DFT results

According to RPBE on r²SCAN geometries, interstitially incorporated V in amorphous Ti35Al15N50 (largest interstitial voids as initial sites, relaxed, arithmetic mean over sites) (remark: the same calculation in r2SCAN missed its lab check; a learned potential made the glass; a lower path may be missing; other atoms move most in some hops; single hops understate the barrier to diffusion) has a lowest barrier for a single hop of 1.47 eV and a saddle-point energy of the lowest-barrier hop relative to bulk V of 2.08 eV.
At the DD-r²SCAN level, a missing C atom (VC) in 3C-SiC (space group F-43m) (spin-polarized, total moment 0 μB at charge state +2 and 1 μB at charge state +1) (remark: such values missed their lab check) shows a 0 K emission peak width (FWHM) for capture of a VBM hole by the +1 charge state of 0.43 eV.
At the HSE06 ΔSCF level, a Si atom (bonded to 1 O at 1.66 Å and 3 Si at 2.34 to 2.40 Å; 5.3 Å from the defect's centre; 0.7 Å into the Si from the interface) at interstitial H (charge +1; 0.1 Å into the amorphous SiO2 from the interface) in a stack of SiO2 on Si(110) (remark: atoms' shifts narrowly missed their lab check; one small model of the interface; the frozen core made Si's shifts 12% too large in test molecules) shows a XPS binding-energy shift of Si 2p from the same atom's defect-free value of 0.26 eV.
At the PBEsol level, Pt (space group Fm-3m) (sheared along [1-10] on (110), cell otherwise free to relax) (remark: not checked against measurements; sensitive to the electronic smearing; in r2SCAN an instability sets in before the peak) shows a shear strain (engineering) at peak stress of 21 %.
According to r2SCAN, an O atom (bonded to 2 Ga and 1 Zn; 2.66 Å from the defect) at an O vacancy with one H 2.0 Å away (charge -1; as H on metal; the missing O was bonded to 1 In and 2 Ga; the metals nearest to the vacant site are In at 1.5 Å, Ga at 2.0 Å, Ga at 2.6 Å, Zn at 3.3 Å and Ga at 3.4 Å) in amorphous In-Ga-Zn oxide (In:Ga:Zn = 2:3:1) (remark: such values missed their lab check; a learned potential made the glass; it may ionize in a larger cell; metals trap two of the electrons, and in HSE06 such forms are almost never as stable as charge +1) has an oxygen-17 quadrupolar coupling C_Q of 5.58 MHz and an electric-field-gradient (EFG) asymmetry η of 0.44.
According to HSE06, a vacancy on the Ga site near the interface of SiO2 and GaN (1-100) (GaN side of interface 2, depth 3.4 Å, 4 N first neighbours) (remark: one site in one model; the defect moves or rebonds away from this site; not converged with the cell's size; this method missed its lab check) has a vertical charge transition level above the GaN VBM (charge +4 → +3) of 0.81 eV, a relaxation energy after the vertical transition from charge +4 to +3 of 0.70 eV and a mass-weighted displacement ΔQ between charge states +4 and +3 of 4.3 amu^½ Å.
According to rev-vdW-DF2, the reaction Ru(cymene)(tmm)* + O* → Ru(cyclo[C(CH(CH3)2)CHCHC(CH2)CHCH])(tmm)* + OH* on Ru(0001) precovered with 5.0 O per nm² (1.59 nm² cell, cymene: p-cymene, tmm: trimethylenemethane) (remark: this method missed its lab check on clean surfaces' barriers; the clean surface's cell may differ in width) has a ΔΔE_TS (covered − clean, each vs. gas phase) of 0.63 eV.
At the B3LYP-D4/C-PCM level, the rupture of the Si–N linkage of Si(NH2)2(OH)-NH2, a molecular model of silicon nitride, by F⁻ together with NH4⁺ in aqueous medium (3 extra explicit H2O, [preassociated etchant] = 1 M, associative mechanism) (remark: this method missed its lab check; ωB97M-V's Si-N barriers are far below those from measured etch rates) shows a free energy difference at 25 °C between the two points that fix the ωB97M-V barrier (upper minus lower) of 42.7 kJ mol⁻¹.